Computed values

Crystal & Symmetry & System & Functional & Remark & Result \\
\hline
alpha-GaN & - & complex of a calcium atom occupying a gallium lattice site and a fluorine interstitial defect, q = -2, point group Cs & PBEsol at r2SCAN's lattice & further local modes may be missing & ⟨d(F–Ga)⟩ over 2 Ga neighbors of the defect F 2.011 Å \\
the reaction SiClF2* → SiF2* + Cl* on Mo5Si3(110) & - & - & non-spin-polarized r2SCAN+rVV10//rev-vdW-DF2 & the same calculation in rev-vdW-DF2 missed its lab check; these minima needn't be the lowest & activation barrier of the forward step, referenced to the local minimum just before the saddle point 0.371 eV; reverse activation barrier from the local minimum immediately after the transition state 0.328 eV \\
Si(111), with one OH on each top Si atom & - & ordered monolayer of the aminosilane C10H17NSi (O-H* + R-SiMe2(NMe2) → O-SiMe2R* + HNMe2, R = phenyl) & optB88-vdW on rev-vdW-DF2 geometries & this kind of calculation missed its lab check; at one density or more, includes a rearrangement of the surface & most favourable monolayer density in terms of energy per molecule (of 2.23, 2.61 and 3.13) 2.23 molecules/nm² \\
ZnInGaO4 & #160 & platinum interstitial defect & DD-RSH-CAM & - & closest platinum–oxygen distance, charge state 0 1.97 Å \\